DFT results

At the PET-OMat-S (machine-learned potential) level, Pd3Zn8 in C2/m shows a formation enthalpy of -0.37 eV/atom.
At the OFR2 level, IrCo2CuAl4 in R-3m (remark: doubtful: it includes the strain energy of another functional's geometry) shows a formation enthalpy of -0.57 eV/atom.
According to HSE06 hybrid DFT, Mo3Ru2Cu3 in R32 has a formation enthalpy of 0.32 eV/atom.
At the r2SCAN meta-GGA level, orthorhombic Mn5Pd in Amm2 (remark: doubtful: a missing or small moment may come from starting with too little spin, or none) shows a formation enthalpy of 0.53 eV/atom.